DFT results

We ran HSE06 on r²SCAN geometries on an In atom (bonded to 4 O; 3.26 Å from the defect) at an O vacancy with one H 2.6 Å away (charge -1; as H on metal; the missing O was bonded to 2 In and 1 Ga; the metals nearest to the vacant site are Ga at 1.6 Å, In at 1.9 Å, In at 2.0 Å, Ga at 3.6 Å and In at 3.7 Å) in amorphous In-Ga oxide (In:Ga = 1:1) (remark: such values missed their lab check, which had only other elements; a learned potential made the glass; metals trap two of the electrons, and in HSE06 such forms are almost never as stable as charge +1) and found that its ¹¹⁵In quadrupole coupling C_Q (eQV_zz/h) is -361 MHz.